ordered PtGe0.5Si0.5 in Pmn21, no. 31, (001) plane strained biaxially by -1.5% by PBE -> cell parameter a 3.600 Å, length of lattice vector b 5.716 Å, c 6.173 Å, density 12.83 g/cm³, nearest-neighbor distance averaged over all atoms 2.472 Å, shortest Si–X distance (X in the first shell) 2.433 Å
In6SbAs2P3 in P31m, no. 157 by PBE -> cell parameter a 7.507 Å, c 7.141 Å, density 5.020 g/cm³, nearest-neighbor distance averaged over all atoms 2.628 Å, shortest As–X distance (X in the first shell) 2.641 Å, largest As–ligand distance in the first coordination shell 2.695 Å